Simulation summary

With SOGGA, we obtain for O5 Ra4 Sr1 (I4/m) a mean electronic dielectric constant ε∞ of 4.415, a n∞ (orientational average) of 2.101 and a birefringence (ne − no) of 0.007.